pair of bare Ru(0001) and, as its reference, amorphous Ta2O5 with 4.7 OH/nm², initial uptake of bis(ethylcyclopentadienyl)ruthenium after the inhibitor trimethoxy(propyl)silane (100 Pa; a full layer wherever it stays), p_precursor = 10 Pa; transition-state theory on rev-vdW-DF2//r2SCAN+rVV10 (no better than guessing on published processes) (remark: this method missed its lab check on sticking probabilities; first steps on ideal surfaces, not a film's selectivity; one patch of a glass that a learned potential made; the slab has a lower form; this approach missed its lab check on selectivity; uptake on Ru(0001) is rough; uptake on Ta2O5 is rough); log10(R_Ru(0001)/R_Ta2O5) for uptake at 150 °C 0.9; log10(R_Ru(0001)/R_Ta2O5) for uptake at 250 °C 0.2